{"compound": "ZrAs (zirconium monoarsenide)", "space_group": "No. 160", "method": "DFT (r2SCAN)", "bare plasma frequency ωpl [eV]": 1.74, "Fermi velocity vF (rms) [×10⁵ m/s]": 3.18, "ρλ [×10⁻¹⁶ Ω m²]": 53.6, "ωp,min [eV]": 1.39, "max. plasma freq. [eV]": 1.89, "ρλ along the most favorable axis [×10⁻¹⁶ Ω m²]": 45.2}
{"compound": "Bi3 Ge1 Pt2", "space_group": "No. 6", "method": "r2SCAN+rVV10", "ρλ along the worst axis [×10⁻¹⁶ Ω m²]": 32.5}
{"compound": "PtCuZn4", "space_group": "C2/m", "method": "DFT (r2SCAN)", "elastic stiffness C11 [GPa]": 185, "elastic stiffness C12 [GPa]": 131, "elastic stiffness C13 [GPa]": 99.0, "elastic stiffness C22 [GPa]": 158, "elastic stiffness C23 [GPa]": 130, "elastic stiffness C33 [GPa]": 185}
{"compound": "Ce2 P1 Rh6", "space_group": "No. 225", "method": "DFT (r2SCAN)", "average Bader charge of Ce [e]": 1.51, "average Bader charge of Rh [e]": -0.52, "average Bader charge of P [e]": 0.07}
{"compound": "Co1 Te1 Y4", "space_group": "No. 62", "method": "DFT (r2SCAN)", "electric field gradient (EFG) Vzz at cobalt nuclei [×10²¹ V/m²]": 5.14, "Co-site field-gradient asymmetry parameter": 0.88, "magnitude of the Co quadrupole coupling constant [MHz]": 52.2, "highest NQR transition frequency for Co [MHz]": 10.3, "electric field gradient (EFG) Vzz at tellurium nuclei [×10²¹ V/m²]": -11.1, "Te-site field-gradient asymmetry parameter": 0.47}
{"compound": "SrMnGa2Ge", "space_group": "P4/mmm", "method": "DFT (r2SCAN)", "formation enthalpy [eV/atom]": -0.3}
{"compound": "BiScS2", "space_group": "P1", "method": "hybrid DFT (HSE06)", "theoretical direct band gap [eV]": 1.18, "theoretical Eg (with SOC) [eV]": 0.09, "theoretical direct gap Eg,dir with spin-orbit coupling included [eV]": 0.11}
{"compound": "As2 O6 Rb2 Sr1", "space_group": "No. 12", "method": "DFT (r2SCAN)", "conduction-band effective mass [m₀]": 0.98}